Calculated properties

With r²SCAN with spin-orbit coupling, we obtain for actinium mononitride (AcN) (Fm-3m) an inversion energy by r2SCAN (negative if inverted) of -0.24 eV.

Calculations on sodium metaplumbate (Na2PbO3) (C2/m) with DFT-r2SCAN yield a shear modulus of 49 GPa and a Young's modulus of 121 GPa.

With DFT-PBE, we obtain for Mg6NiGa2 (P-62m) a density of 3.32 g/cm³, an energy above competing phases of 29 meV/atom, a cohesive energy of 2.26 eV/atom and a states at Fermi level of 0.41 per eV per atom.

Calculations on Cs2TiO2F2 (Cm) with r²SCAN+rVV10 yield a calculated band gap of 3.0 eV.

Calculations on beta-beryllium monoxide with DFT-r2SCAN (remark: without LO-TO splitting) yield a top optical phonon of 996 cm-1. When BeO (bromellite, P63mc) is measured, the highest zone-centre phonon is 1097 cm⁻¹ (Raman).

With PBEsol, quasi-harmonic to first order, we obtain for B2 SmZn a mean linear thermal expansion at 300 K by PBEsol of 13.0 10⁻⁶/K, a mean linear thermal expansion from 300 to 1000 K by PBEsol of 13.6 10⁻⁶/K and a mean Grüneisen parameter at 300 K by PBEsol of 1.30.

Calculations on FeIr5 (P4/mmm) with DFT-r2SCAN yield a volume of 14 Å³/atom.

Calculations on Na2Tl2SiSe4 (P21212) with r²SCAN+rVV10 yield an energy of formation of -0.8 eV/atom.